Calculated properties

formula; space group; theory; calculated band gap [eV]
Cs2NaBi; Fm-3m, No. 225; HSE06; 0.0
Na2TiO3; C2/c, No. 15; HSE06; 5.4
K2NiP2; Pnma, No. 62; HSE06; 1.9
Ba8Mn13Pd3O40; P2/m; HSE06; 2.5